Relaxed structures from a DFT study of Si on Al's site near the interface of amorphous Al2O3 on amorphous SiO2

They can include metastable forms and reference structures, such as a clean host or a free molecule. Learned potentials proposed many of the starting structures, and made any amorphous part.

A periodic cell (Al51O148Si36, charge +1), relaxed in HSE06:
235
Lattice="11 0 0 0 11 0 0 0 24.3453" pbc="T T T"
O 10.004 4.011 0.001
Al 2.394 8.367 0.038
Al 5.326 0.993 0.108
Al 2.454 2.927 0.16
O 2.853 6.341 0.213
Si 7.126 7.347 0.249
O 0.909 2.014 0.439
Si 8.87 5.08 0.438
O 4.185 8.694 0.363
O 3.994 2.112 0.492
Al 5.967 4.754 0.582
O 2.396 10.311 0.596
Al 0.894 0.18 0.77
Si 10.502 2.784 0.958
O 7.628 4.289 1.147
O 9.421 1.658 1.218
O 6.064 6.478 1.176
Al 9.851 7.713 1.229
O 8.091 8.239 1.246
O 9.564 5.97 1.622
Al 3.84 9.995 1.618
O 5.126 0.204 1.732
O 1.867 7.994 1.699
O 2.604 3.65 1.796
Al 2.362 6.31 1.954
O 5.418 4.035 2.069
Al 4.141 2.889 2.178
O 10.905 3.485 2.37
O 0.61 10.849 2.506
Al 8.484 1.257 2.619
O 10.52 8.496 2.593
O 7.501 10.816 2.741
Al 7.404 9.066 2.819
O 1.139 5.478 2.906
Al 5.415 6.749 2.914
O 5.794 8.435 2.912
Al 1.258 9.165 2.893
Al 7.103 4.088 3.02
Al 10.296 5.136 3.014
O 7.078 2.247 3.132
Al 1.519 3.673 3.25
O 3.662 6.409 3.199
O 3.063 9.862 3.185
Al 5.905 0.845 3.266
O 4.397 1.965 3.64
O 8.756 4.358 3.666
O 1.64 1.991 3.918
O 6.347 5.58 3.913
Al 0.341 0.833 3.95
O 9.632 1.36 3.952
O 8.383 8.388 4.081
O 10.149 6.262 4.319
Al 10.187 7.989 4.343
O 2.758 4.068 4.46
O 0.98 8.515 4.522
Al 3.86 10.263 4.701
O 5.548 10.806 4.671
Al 3.044 5.748 4.835
Al 3.165 2.324 5.017
O 10.853 3.406 5.343
Al 9.425 2.391 5.394
Al 9.137 5.181 5.36
O 0.263 10.86 5.455
O 2.989 0.519 5.6
O 3.557 8.785 5.629
O 4.429 5.701 5.835
Al 6.23 5.932 5.762
Al 7.891 8.211 5.802
O 8.377 3.643 6.044
O 7.994 6.381 5.974
Al 1.869 8.306 5.996
O 7.981 10.042 6.091
Al 6.508 0.02 6.226
O 2.007 6.571 6.161
O 6.108 7.727 6.151
O 9.832 8.345 6.175
Al 9.695 10.426 6.441
Al 1.6 0.13 6.605
O 6.583 1.662 6.571
O 9.542 1.245 6.699
O 3.551 2.947 6.689
O 10.294 5.494 6.73
Al 4.735 8.511 6.905
Al 0.001 3.948 6.999
O 6.117 4.58 7.007
Al 7.122 3.155 7.15
Al 4.363 4.538 7.286
O 5.602 9.989 7.257
O 1.69 9.502 7.364
Al 9.829 6.913 7.643
O 1.277 1.461 7.681
O 1.572 4.225 7.654
Al 1.863 5.928 7.926
Al 2.535 2.802 8.247
O 10.109 10.5 8.174
Al 10.524 1.326 8.324
O 10.138 3.123 8.337
O 3.585 5.867 8.338
O 0.467 6.971 8.47
O 8.76 8.13 8.506
O 3.999 8.75 8.526
O 8.718 5.712 8.743
O 7.377 3.298 8.943
O 4.279 3.605 8.969
Al 2.439 9.386 9.032
Al 5.708 9.613 9.006
Al 8.931 9.722 9.224
Al 8.993 4.059 9.323
O 7.319 10.395 9.318
Al 7.747 7.012 9.411
O 6.222 7.922 9.616
O 5.058 0.122 9.715
Al 5.855 3.652 9.835
O 1.941 2.727 9.926
O 2.43 10.869 9.962
Al 3.75 5.335 10.131
O 1.769 5.458 10.1
O 10.84 1.048 10.157
Al 0.685 6.885 10.256
O 1.907 8.207 10.312
O 5.635 5.295 10.385
Al 6.671 0.65 10.517
Al 1.585 1.245 10.816
O 9.536 9.881 10.821
O 8.299 1.228 10.903
O 9.781 4.165 10.869
O 5.927 2.412 11.102
O 7.784 6.758 11.137
O 4.014 6.863 11.124
Al 4.032 10.841 11.112
Si 9.66 0.427 11.186
Al 1.529 3.966 11.248
Al 5.869 6.977 11.223
O 10.316 7.27 11.175
Si 2.95 7.984 11.622
O 3.327 4.166 11.663
O 3.713 9.322 11.85
O 5.808 10.936 11.942
O 3.071 0.969 12.075
Si 9.058 7.085 12.146
O 0.949 2.39 12.176
O 7.598 3.986 12.22
Si 9.177 4.298 12.368
O 0.915 5.007 12.535
Si 6.441 2.972 12.597
O 10.204 0.635 12.69
O 2.015 7.399 12.778
O 6.022 7.777 12.78
O 9.266 5.755 13.031
O 8.586 8.253 13.149
Si 10.793 2.021 13.296
O 5.313 3.884 13.312
Si 3.709 4.035 13.264
O 9.743 3.21 13.385
Si 6.098 0.257 13.502
O 6.857 1.704 13.511
Si 1.643 5.998 13.547
Si 3.244 1.11 13.707
Si 7.087 8.423 13.792
O 3.124 2.698 13.984
O 3.062 5.31 14.024
O 6.904 10.028 14.11
O 4.659 0.508 14.186
O 2.144 0.225 14.472
O 0.16 1.754 14.834
O 0.674 6.402 14.75
O 7.023 7.737 15.253
Si 1.057 0.655 15.592
O 0.24 10.401 16.144
Si 10.978 6.541 16.181
O 9.795 5.46 16.43
O 10.348 8.017 16.41
O 1.804 1.35 16.818
Si 6.856 7.857 16.845
Si 10.682 9.358 17.241
O 1.13 6.309 17.277
O 5.395 7.301 17.256
O 7.079 9.433 17.293
O 8.15 1.202 17.593
O 7.797 6.751 17.557
O 1.665 3.773 17.701
Si 8.824 5.53 17.731
O 8.163 4.03 17.906
O 3.207 8.338 17.942
O 9.434 9.989 18.031
Si 1.834 2.245 18.133
Si 7.954 10.602 18.055
Si 1.846 5.271 18.256
O 3.407 5.701 18.269
Si 4.212 7.117 18.299
O 0.707 8.996 18.425
Si 7.983 2.546 18.553
O 3.26 2.029 18.87
O 9.716 6.027 18.997
Si 2.191 9.005 18.993
O 0.711 1.726 19.209
O 6.496 2.303 19.188
O 2.595 10.524 19.259
O 7.261 10.788 19.526
O 1.117 5.301 19.715
O 9.016 2.497 19.833
Si 3.296 0.799 19.919
O 4.703 7.247 19.86
Si 6.305 0.97 20.107
O 4.803 0.425 20.215
Si 10.665 5.772 20.276
O 2.328 8.133 20.358
Si 0.759 1.377 20.801
O 9.789 4.725 21.136
Si 3.647 7.513 21.058
O 2.344 1.221 21.193
Si 9.554 3.16 21.213
O 10.944 0.073 21.281
O 10.939 6.917 21.353
O 6.603 1.366 21.619
O 0.012 2.559 21.605
O 3.338 6.195 21.938
O 4.284 8.6 22.074
O 9.847 9 22.233
O 8.506 2.912 22.426
Si 10.969 7.891 22.622
Si 10.069 10.553 22.552
O 8.662 0.312 22.745
Si 7.667 1.573 22.785
O 1.469 8.391 22.956
O 2.412 4.085 23.279
Si 3.388 5.359 23.309
Si 5.064 9.111 23.352
O 5.179 10.678 23.38
O 6.458 8.29 23.514
O 4.9 4.862 23.624
O 8.007 6.148 23.882
O 10.8 10.616 23.978
O 10.477 7.302 24.051
O 6.824 1.786 24.151

A periodic cell (Al51O148Si36, charge +1), relaxed in HSE06:
235
Lattice="11 0 0 0 11 0 0 0 24.3453" pbc="T T T"
O 10.049 3.992 0.038
Al 2.413 8.133 0.101
Al 5.239 1.006 0.182
Al 2.453 3.031 0.211
O 2.872 6.255 0.166
Si 7.124 7.322 0.24
Si 8.891 5.052 0.442
O 4.199 8.587 0.367
O 0.976 2.039 0.558
Al 5.992 4.709 0.583
O 3.915 2.134 0.657
O 2.396 10.155 0.679
Al 0.981 0.156 0.787
Si 10.54 2.777 1.025
O 9.437 1.662 1.234
O 7.655 4.261 1.171
O 6.071 6.442 1.165
Al 9.844 7.684 1.23
O 8.085 8.206 1.253
O 9.571 5.944 1.638
Al 3.882 9.876 1.636
O 2.642 4.014 1.72
O 1.856 7.734 1.748
O 5.1 0.153 1.768
Al 2.375 5.954 1.966
O 5.442 4.042 2.102
Al 4.038 3.056 2.287
O 10.901 3.502 2.437
O 0.648 10.77 2.504
Al 8.486 1.234 2.612
O 10.514 8.487 2.576
O 7.49 10.809 2.719
Al 1.304 9.035 2.845
Al 7.376 9.06 2.799
Al 5.408 6.71 2.893
O 5.765 8.413 2.883
Al 7.109 4.071 3.031
Al 10.274 5.159 3.053
O 7.093 2.231 3.159
O 1.119 5.43 3.206
O 3.686 6.297 3.195
O 3.083 9.74 3.196
Al 5.88 0.857 3.253
O 4.395 1.994 3.647
O 8.765 4.289 3.738
Al 1.216 3.633 3.76
Al 0.36 0.712 3.939
O 9.676 1.339 3.924
O 6.391 5.592 3.923
O 1.631 1.91 3.982
O 8.355 8.447 4.092
O 9.997 6.325 4.291
Al 10.164 8.039 4.334
O 2.784 3.983 4.509
O 0.967 8.484 4.515
Al 3.869 10.2 4.692
O 5.54 10.809 4.665
Al 3.015 5.711 4.816
Al 3.219 2.252 5.049
O 10.963 3.489 5.226
Al 9.458 2.459 5.287
Al 9.072 5.26 5.377
O 0.275 10.802 5.466
O 3.016 0.463 5.61
O 3.541 8.756 5.655
O 4.414 5.668 5.821
Al 6.199 5.96 5.76
Al 7.875 8.253 5.812
O 7.956 6.426 6.039
Al 1.849 8.277 5.995
O 8.499 3.68 6.119
O 6.077 7.759 6.131
O 7.979 10.084 6.108
Al 6.495 0.045 6.217
O 2.002 6.544 6.166
O 9.817 8.364 6.176
Al 9.691 10.484 6.423
O 6.639 1.691 6.532
Al 1.615 0.095 6.61
O 9.638 1.327 6.616
O 3.59 2.896 6.718
O 10.31 5.535 6.682
Al 4.724 8.529 6.926
Al 10.996 3.988 6.968
O 6.138 4.574 6.976
Al 7.172 3.174 7.145
Al 4.382 4.52 7.278
O 5.594 10.015 7.26
O 1.683 9.474 7.382
O 1.583 4.213 7.613
Al 9.843 6.946 7.628
O 1.301 1.449 7.666
Al 1.882 5.915 7.935
Al 2.543 2.789 8.239
O 10.07 10.571 8.155
Al 10.55 1.363 8.303
O 10.174 3.158 8.325
O 3.608 5.863 8.329
O 0.477 6.965 8.464
O 8.78 8.156 8.511
O 4.009 8.766 8.55
O 8.748 5.734 8.734
O 7.406 3.316 8.938
O 4.306 3.618 8.976
Al 2.439 9.38 9.048
Al 5.709 9.631 9.013
Al 8.929 9.753 9.215
Al 9.018 4.084 9.318
O 7.316 10.413 9.324
Al 7.77 7.031 9.409
O 6.238 7.934 9.61
O 5.059 0.142 9.722
Al 5.882 3.662 9.836
O 1.957 2.728 9.918
O 2.427 10.868 9.969
O 10.85 1.077 10.143
Al 3.776 5.33 10.122
O 1.782 5.45 10.069
Al 0.691 6.876 10.251
O 1.913 8.196 10.322
O 5.659 5.304 10.384
Al 6.674 0.663 10.527
Al 1.592 1.252 10.817
O 9.56 9.901 10.802
O 8.307 1.238 10.904
O 9.789 4.176 10.869
O 5.945 2.423 11.104
O 7.799 6.766 11.132
O 4.024 6.857 11.123
Al 4.035 10.845 11.118
Si 9.675 0.447 11.173
Al 1.546 3.974 11.241
Al 5.884 6.985 11.219
O 10.329 7.278 11.173
Si 2.963 7.979 11.629
O 3.338 4.17 11.662
O 3.731 9.317 11.839
O 5.812 10.945 11.948
O 3.068 0.962 12.086
Si 9.071 7.095 12.144
O 0.963 2.408 12.172
O 7.609 3.994 12.23
Si 9.188 4.308 12.37
O 0.928 5.038 12.51
Si 6.452 2.98 12.604
O 10.226 0.648 12.675
O 2.039 7.412 12.803
O 6.036 7.783 12.776
O 9.277 5.766 13.031
O 8.598 8.265 13.143
Si 10.808 2.03 13.293
O 5.32 3.89 13.313
Si 3.715 4.037 13.265
O 9.761 3.222 13.384
Si 6.105 0.263 13.508
O 6.864 1.71 13.515
Si 1.648 6.006 13.553
Si 3.249 1.108 13.719
Si 7.099 8.429 13.792
O 3.132 2.698 13.984
O 3.061 5.304 14.028
O 6.914 10.033 14.111
O 4.666 0.509 14.193
O 2.154 0.228 14.494
O 0.167 1.753 14.83
O 0.669 6.388 14.758
O 7.04 7.739 15.25
Si 1.059 0.661 15.608
Si 10.967 6.542 16.189
O 0.24 10.409 16.165
O 9.78 5.464 16.444
O 10.345 8.023 16.408
O 1.796 1.371 16.83
Si 6.848 7.856 16.841
O 5.376 7.302 17.221
O 1.113 6.316 17.291
O 7.067 9.431 17.295
Si 10.674 9.359 17.253
O 8.137 1.202 17.624
O 7.779 6.748 17.565
O 1.653 3.788 17.717
Si 8.803 5.523 17.743
O 8.136 4.024 17.913
O 3.19 8.34 17.93
O 9.419 9.985 18.036
Si 7.937 10.597 18.069
Si 1.815 2.26 18.151
Si 1.831 5.285 18.276
O 3.393 5.713 18.282
Si 4.204 7.126 18.281
O 0.692 8.988 18.441
Si 7.96 2.547 18.582
O 3.232 2.039 18.9
O 9.685 6.002 19.021
Si 2.184 9.002 18.996
O 0.676 1.749 19.212
O 6.476 2.294 19.219
O 2.586 10.525 19.239
O 7.228 10.772 19.533
O 1.097 5.315 19.734
O 4.725 7.274 19.829
Si 3.264 0.795 19.934
O 8.985 2.523 19.868
Si 6.282 0.955 20.13
O 4.772 0.433 20.247
Si 10.642 5.777 20.3
O 2.347 8.137 20.364
Si 0.71 1.375 20.799
Si 3.682 7.521 21.044
O 10.852 0.078 21.225
O 2.288 1.186 21.197
O 9.788 4.732 21.189
Si 9.524 3.168 21.257
O 10.903 6.957 21.342
O 6.602 1.322 21.644
O 10.977 2.547 21.635
O 3.412 6.18 21.904
O 4.32 8.608 22.055
O 9.863 9.024 22.326
O 8.466 2.916 22.467
Si 10.069 10.592 22.57
Si 10.972 7.881 22.651
O 8.649 0.32 22.832
Si 7.631 1.568 22.832
O 1.482 8.314 23.016
O 2.475 4.024 23.189
Si 3.441 5.308 23.253
Si 5.049 9.096 23.372
O 6.467 8.296 23.522
O 5.101 10.669 23.464
O 4.947 4.806 23.603
O 8.009 6.111 23.89
O 10.899 10.746 23.924
O 10.451 7.246 24.052
O 6.74 1.797 24.173

A periodic cell (Al51O148Si36, net moment 1 μB), relaxed in HSE06:
235
Lattice="11 0 0 0 11 0 0 0 24.3453" pbc="T T T"
Al 5.37 1.042 0.067
Al 2.409 2.886 0.122
O 3.876 8.941 0.24
Si 7.054 7.428 0.263
O 0.784 2.142 0.364
O 4.074 2.19 0.419
Si 8.779 5.12 0.424
O 3.057 6.05 0.363
Al 5.847 4.847 0.614
O 2.307 10.769 0.721
Al 0.595 0.418 0.984
Si 10.284 2.784 1.038
O 7.507 4.39 1.137
O 5.984 6.566 1.184
Al 9.841 7.718 1.189
O 8.086 8.303 1.219
O 9.88 1.161 1.316
O 1.781 8.18 1.517
O 9.504 6 1.604
Al 3.752 10.178 1.588
O 5.141 0.267 1.705
O 2.563 3.488 1.789
Al 2.347 6.498 1.859
Al 4.141 2.865 2.136
O 5.339 4.099 2.102
O 10.886 3.534 2.396
Al 8.538 1.372 2.545
O 10.503 8.477 2.577
O 0.605 10.845 2.685
O 7.527 10.9 2.721
O 1.151 5.558 2.791
Al 7.435 9.146 2.796
Al 5.374 6.85 2.918
O 5.832 8.511 2.918
Al 1.237 9.193 2.896
Al 7.07 4.139 2.994
Al 10.284 5.177 2.973
O 7.053 2.303 3.119
Al 5.937 0.877 3.247
Al 1.522 3.727 3.18
O 3.603 6.591 3.202
O 3.073 9.869 3.171
O 4.367 1.964 3.631
O 8.709 4.444 3.671
O 6.295 5.651 3.904
Al 0.29 0.899 4.042
O 9.571 1.391 4.008
O 1.585 2.062 3.981
O 8.391 8.439 4.074
O 10.182 6.27 4.322
Al 10.176 7.999 4.325
O 2.74 4.138 4.417
O 0.957 8.549 4.519
Al 3.856 10.321 4.674
O 5.554 10.845 4.667
Al 3.031 5.817 4.77
Al 3.126 2.377 4.985
Al 9.121 5.197 5.339
Al 9.354 2.396 5.445
O 10.79 3.382 5.415
O 0.229 10.897 5.531
O 2.973 0.553 5.603
O 3.546 8.843 5.62
Al 6.201 5.967 5.739
O 4.389 5.754 5.825
Al 7.874 8.235 5.777
O 7.977 6.407 5.959
Al 1.864 8.36 5.975
O 8.327 3.678 6.061
O 1.983 6.621 6.121
O 6.094 7.76 6.146
O 7.963 10.056 6.113
Al 6.495 0.05 6.22
O 9.815 8.349 6.185
Al 9.672 10.444 6.471
Al 1.599 0.165 6.624
O 6.548 1.686 6.606
O 3.499 3.001 6.675
O 10.273 5.514 6.73
O 9.473 1.255 6.763
Al 4.722 8.553 6.885
Al 10.945 3.96 7.034
O 6.072 4.622 7.008
Al 7.072 3.195 7.157
Al 4.317 4.579 7.259
O 5.592 10.021 7.262
O 1.686 9.524 7.369
Al 9.812 6.945 7.615
O 1.257 1.481 7.715
O 1.518 4.255 7.68
Al 1.823 5.965 7.826
Al 2.498 2.839 8.247
O 10.103 10.503 8.204
Al 10.494 1.336 8.343
O 3.519 5.884 8.33
O 10.105 3.131 8.38
O 0.457 6.98 8.46
O 8.766 8.137 8.533
O 3.993 8.763 8.521
O 8.696 5.713 8.738
O 7.331 3.32 8.955
O 4.233 3.628 8.968
Al 2.429 9.391 9.025
Al 5.7 9.616 8.999
Al 8.927 9.725 9.248
Al 8.951 4.069 9.341
O 7.309 10.386 9.343
Al 7.74 7.013 9.403
O 6.211 7.916 9.6
O 5.047 0.121 9.722
Al 5.804 3.651 9.841
O 1.921 2.74 9.941
O 2.418 10.87 9.969
Al 3.696 5.341 10.118
O 10.823 1.053 10.182
O 1.745 5.458 10.176
Al 0.672 6.883 10.238
O 1.882 8.218 10.306
O 5.592 5.291 10.389
Al 6.656 0.644 10.525
Al 1.572 1.251 10.812
O 8.281 1.23 10.919
O 9.74 4.165 10.89
O 9.523 9.886 10.85
O 5.91 2.409 11.113
O 7.766 6.738 11.128
O 3.987 6.876 11.097
Al 4.013 10.834 11.109
Si 9.644 0.434 11.209
Al 5.84 6.966 11.189
O 10.305 7.256 11.172
Al 1.52 3.963 11.278
Si 2.923 7.985 11.613
O 3.321 4.154 11.684
O 3.672 9.328 11.868
O 5.794 10.918 11.947
O 3.078 0.987 12.066
Si 9.04 7.073 12.133
O 0.938 2.373 12.193
O 7.579 3.977 12.269
Si 9.158 4.294 12.394
Si 6.427 2.95 12.613
O 0.906 4.956 12.604
O 10.173 0.643 12.72
O 5.984 7.778 12.735
O 1.998 7.375 12.765
O 9.251 5.759 13.042
O 8.554 8.248 13.125
Si 10.785 2.022 13.317
O 5.3 3.848 13.344
Si 3.7 4.024 13.279
O 9.738 3.213 13.412
Si 6.078 0.231 13.508
O 6.849 1.673 13.517
Si 1.651 5.984 13.56
Si 3.233 1.109 13.698
Si 7.049 8.39 13.761
O 3.101 2.691 14.004
O 3.079 5.312 14.039
O 6.859 9.986 14.123
O 4.642 0.503 14.191
O 2.126 0.207 14.433
O 0.704 6.415 14.769
O 0.167 1.754 14.855
O 6.971 7.622 15.18
Si 1.056 0.621 15.575
O 0.222 10.356 16.077
Si 0.019 6.482 16.206
O 9.841 5.383 16.407
O 10.403 7.953 16.479
O 1.83 1.253 16.821
Si 6.869 7.755 16.776
O 7.155 9.339 17.131
Si 10.732 9.338 17.232
O 1.172 6.207 17.285
O 5.424 7.235 17.272
O 8.141 1.132 17.548
O 7.819 6.65 17.474
O 1.741 3.669 17.741
Si 8.849 5.441 17.694
O 8.182 3.942 17.883
O 3.243 8.28 17.928
Si 7.965 10.509 17.946
O 9.465 9.95 18.004
Si 1.926 2.134 18.146
Si 1.894 5.182 18.274
O 3.447 5.632 18.278
Si 4.239 7.058 18.321
O 0.803 9.105 18.402
Si 8.071 2.454 18.551
O 3.379 1.915 18.826
O 9.733 5.959 18.955
Si 2.27 8.974 19.006
O 0.843 1.583 19.244
O 6.682 2.198 19.372
O 2.807 10.431 19.379
O 7.188 10.588 19.361
O 9.218 2.413 19.718
O 1.131 5.22 19.713
O 4.71 7.192 19.878
Si 3.433 0.775 19.977
Si 6.47 0.79 20.167
Si 10.672 5.701 20.244
O 2.321 8.025 20.316
O 4.923 0.51 20.407
Si 0.902 1.343 20.857
Si 9.625 3.079 21.147
O 9.795 4.652 21.087
Si 3.649 7.485 21.086
O 2.488 1.264 21.222
O 10.903 6.871 21.299
O 0.212 0.007 21.442
O 7.079 0.765 21.629
O 0.082 2.52 21.576
O 3.36 6.206 22.003
O 4.29 8.675 21.967
O 9.896 8.988 22.229
O 8.505 2.801 22.273
Si 10.989 7.815 22.582
Si 10.331 10.454 22.683
Si 7.889 1.415 22.83
O 1.496 8.343 22.85
O 9.119 0.407 23.106
O 2.497 4.002 23.193
Si 3.46 5.285 23.333
Si 4.91 9.213 23.326
O 5.083 10.781 23.307
O 5.017 4.818 23.497
O 6.3 8.402 23.615
O 7.952 6.249 23.885
O 10.496 7.268 24.02
O 6.962 1.661 24.12
O 0.173 10.231 24.086
O 9.867 4.017 24.307
Al 1.955 9.124 24.307

A periodic cell (Al51O148Si36, charge -1), relaxed in HSE06:
235
Lattice="11 0 0 0 11 0 0 0 24.3453" pbc="T T T"
Al 5.326 1.047 0.039
Al 2.333 2.884 0.13
O 3.91 8.904 0.238
O 3.06 6.033 0.348
Si 7.071 7.437 0.259
O 0.758 2.106 0.362
O 4.031 2.185 0.405
Si 8.787 5.116 0.429
Al 5.83 4.865 0.618
O 2.364 10.742 0.72
Al 0.656 0.412 1.015
Si 10.074 2.7 1.132
O 7.482 4.444 1.149
O 5.969 6.596 1.166
Al 9.848 7.72 1.197
O 8.096 8.318 1.217
O 10.008 0.965 1.442
O 1.798 8.158 1.505
O 9.502 6.015 1.615
Al 3.793 10.142 1.588
O 5.147 0.272 1.685
O 2.552 3.501 1.788
Al 2.355 6.477 1.847
Al 4.122 2.855 2.116
O 5.319 4.095 2.091
O 10.887 3.544 2.397
Al 8.544 1.446 2.478
O 10.526 8.481 2.577
O 0.755 10.815 2.732
O 7.515 10.938 2.706
O 1.17 5.574 2.819
Al 7.452 9.187 2.781
Al 5.387 6.869 2.905
O 5.856 8.527 2.919
Al 1.282 9.156 2.9
Al 7.073 4.125 2.981
Al 10.282 5.162 2.968
Al 5.946 0.881 3.236
O 7.011 2.32 3.198
Al 1.498 3.716 3.171
O 3.618 6.594 3.185
O 3.139 9.797 3.171
O 4.323 1.939 3.612
O 8.696 4.453 3.69
O 6.289 5.664 3.896
Al 0.257 0.882 4.005
O 9.54 1.368 4.027
O 1.541 2.07 4.018
O 8.403 8.467 4.067
O 10.181 6.272 4.319
Al 10.184 8.001 4.313
O 2.734 4.128 4.411
O 0.963 8.54 4.527
Al 3.023 5.809 4.731
Al 3.864 10.326 4.667
O 5.556 10.86 4.676
Al 3.102 2.371 4.966
Al 9.126 5.197 5.334
Al 9.333 2.413 5.417
O 10.748 3.431 5.41
O 0.208 10.896 5.529
O 2.967 0.547 5.601
O 3.548 8.853 5.633
Al 6.195 5.968 5.721
O 4.376 5.752 5.81
Al 7.872 8.239 5.758
O 7.973 6.412 5.955
Al 1.872 8.363 5.971
O 8.314 3.686 6.082
O 1.981 6.622 6.102
O 6.091 7.76 6.146
O 7.955 10.061 6.122
Al 6.488 0.06 6.221
O 9.806 8.346 6.189
Al 9.657 10.476 6.455
Al 1.582 0.169 6.603
O 6.523 1.681 6.673
O 3.48 3.001 6.676
O 10.268 5.533 6.742
O 9.465 1.284 6.762
Al 4.725 8.556 6.884
Al 10.916 3.969 7.034
O 6.055 4.631 7.015
Al 7.057 3.202 7.162
Al 4.299 4.584 7.238
O 5.594 10.021 7.269
O 1.678 9.529 7.368
Al 9.808 6.976 7.593
O 1.247 1.478 7.715
O 1.493 4.258 7.683
Al 1.803 5.969 7.781
Al 2.477 2.843 8.235
O 10.085 10.519 8.198
Al 10.48 1.347 8.331
O 3.49 5.886 8.32
O 10.1 3.141 8.395
O 0.459 6.99 8.452
O 8.77 8.145 8.548
O 3.99 8.768 8.527
O 8.685 5.717 8.74
O 7.319 3.327 8.967
O 4.214 3.644 8.977
Al 2.42 9.394 9.014
Al 5.692 9.62 8.999
Al 8.92 9.737 9.243
Al 8.938 4.078 9.34
Al 7.737 7.019 9.398
O 7.299 10.387 9.359
O 6.206 7.917 9.6
O 5.036 0.125 9.726
Al 5.79 3.654 9.838
O 1.913 2.744 9.941
O 2.406 10.867 9.974
Al 3.68 5.337 10.099
O 10.809 1.06 10.183
O 1.734 5.457 10.201
Al 0.667 6.884 10.223
O 1.873 8.224 10.305
O 5.581 5.291 10.395
Al 6.644 0.647 10.527
Al 1.558 1.253 10.802
O 9.518 9.892 10.848
O 8.266 1.23 10.939
O 9.716 4.165 10.899
O 5.899 2.414 11.119
O 7.762 6.738 11.126
O 3.977 6.876 11.084
Al 3.996 10.831 11.106
Si 9.635 0.438 11.211
Al 5.829 6.964 11.176
O 10.309 7.252 11.177
Al 1.515 3.965 11.286
Si 2.915 7.983 11.604
O 3.312 4.147 11.696
O 3.662 9.326 11.872
O 5.779 10.918 11.949
O 3.068 0.985 12.069
Si 9.036 7.072 12.127
O 0.93 2.372 12.193
O 7.563 3.98 12.299
Si 9.143 4.295 12.401
Si 6.413 2.946 12.621
O 0.9 4.942 12.628
O 10.166 0.644 12.724
O 5.973 7.775 12.724
O 2.001 7.368 12.763
O 9.242 5.762 13.046
O 8.546 8.248 13.118
Si 10.779 2.025 13.318
Si 3.686 4.017 13.288
O 9.728 3.213 13.418
O 5.285 3.837 13.361
Si 6.063 0.225 13.508
O 6.833 1.666 13.525
Si 1.648 5.984 13.565
Si 3.219 1.102 13.699
Si 7.039 8.383 13.749
O 3.087 2.683 14.014
O 3.072 5.307 14.053
O 6.844 9.976 14.121
O 4.627 0.493 14.197
O 2.109 0.199 14.433
O 0.707 6.439 14.772
O 0.166 1.764 14.857
O 6.959 7.6 15.161
Si 1.051 0.629 15.58
O 0.197 10.381 16.095
Si 0.034 6.491 16.215
O 9.852 5.394 16.401
O 10.434 7.964 16.513
O 1.847 1.257 16.814
Si 6.873 7.745 16.759
O 7.186 9.328 17.082
O 1.19 6.194 17.282
O 5.429 7.239 17.27
Si 10.742 9.358 17.262
O 8.163 1.125 17.542
O 7.82 6.639 17.457
Si 8.861 5.44 17.69
O 1.753 3.659 17.763
O 8.2 3.938 17.871
O 3.243 8.272 17.92
Si 7.961 10.501 17.928
O 9.461 9.938 18.036
Si 1.946 2.119 18.154
Si 1.901 5.175 18.287
O 3.456 5.625 18.277
Si 4.244 7.054 18.322
O 0.838 9.169 18.416
Si 8.107 2.45 18.55
O 3.404 1.902 18.824
O 9.744 5.974 18.943
Si 2.303 8.985 19.018
O 0.872 1.546 19.243
O 7.108 10.567 19.294
O 6.733 2.193 19.391
O 2.904 10.414 19.404
O 9.273 2.421 19.688
O 1.128 5.229 19.715
O 4.715 7.186 19.873
Si 3.467 0.788 20.003
Si 6.503 0.779 20.176
Si 10.668 5.713 20.249
O 2.331 8.015 20.309
O 4.955 0.595 20.48
Si 0.919 1.356 20.869
Si 9.643 3.086 21.137
O 9.772 4.663 21.067
Si 3.654 7.468 21.092
O 2.504 1.274 21.226
O 10.894 6.885 21.297
O 0.216 0.042 21.467
O 0.118 2.567 21.544
O 7.214 0.658 21.585
O 3.361 6.177 21.983
O 4.309 8.652 21.962
O 8.51 2.77 22.229
O 9.928 9.014 22.23
Si 0.006 7.828 22.589
Si 10.364 10.47 22.727
Si 7.913 1.39 22.824
O 1.528 8.319 22.839
O 9.16 0.423 23.18
O 2.494 3.985 23.182
Si 3.459 5.259 23.325
Si 4.926 9.2 23.323
O 5.068 10.771 23.281
O 5.023 4.816 23.485
O 6.333 8.416 23.596
O 7.97 6.266 23.886
O 6.901 1.669 24.031
O 10.511 7.294 24.024
O 0.249 10.207 24.087
O 9.862 4.029 24.313
Al 1.963 9.121 24.304
